orthorhombic Pt-Pd-Ga compound PtPd2Ga (Fmmm, no. 69) by LDA → density of states within about 0.4 eV of the Fermi level 0.596 states/eV per atom
orthorhombic CaAuSb (calcium gold antimonide) (Amm2, no. 38) by HSE06 → density of states within about 0.4 eV of the Fermi level 0.216 states/eV per atom
TiCrN2 (P4/mmm) by PBEsol → density of states within about 0.4 eV of the Fermi level 0.481 states/eV per atom, spin polarisation near the Fermi level 21.04 %, highest zone-centre vibration of the computed cell 560.7 cm⁻¹, largest spin moment on one atom 2.015 μB
Ti8Mo2NiPt (I4/mmm), +0.75% biaxial strain in the (100) plane by PBEsol → density of states within about 0.4 eV of the Fermi level 1.286 states/eV per atom, energy relative to the unstrained cell 1.099 meV/atom, mean in-plane stress, positive in tension 1.474 GPa
rhombohedral Nb-Ta-V compound Nb2TaV3 (R-3m, no. 166) by r2SCAN → density of states within about 0.4 eV of the Fermi level 1.231 states/eV per atom, highest zone-centre vibration of the computed cell 341.4 cm⁻¹, energy of mixing from NbV2 and NbTa2 in the Fd-3m structure 10.00 meV/atom
monoclinic Ta-Ag-Au compound Ta3Ag2Au (C2/m, no. 12) by r2SCAN → density of states within about 0.4 eV of the Fermi level 0.775 states/eV per atom, shear modulus (Hill average) 65.21 GPa, Young's modulus (Hill average) 175.1 GPa, highest zone-centre vibration of the computed cell 175.9 cm⁻¹, energy of mixing from TaAu and TaAg in the P4/mmm structure -13.51 meV/atom, Poisson's ratio (Hill average) 0.342
orthorhombic BaCd2Ge2 (barium cadmium germanide) (Fmmm, no. 69) by PBEsol+D3 → density of states within about 0.4 eV of the Fermi level 0.318 states/eV per atom
monoclinic Hf-Zr-Al compound Hf7ZrAl4 (Cm, no. 8) by PBEsol → density of states within about 0.4 eV of the Fermi level 0.732 states/eV per atom, shear modulus (Hill average) 67.71 GPa, Young's modulus (Hill average) 168.9 GPa, highest zone-centre vibration of the computed cell 327.9 cm⁻¹, energy of mixing from Zr2Al and Hf2Al in the P-62m structure 2.896 meV/atom, Poisson's ratio (Hill average) 0.247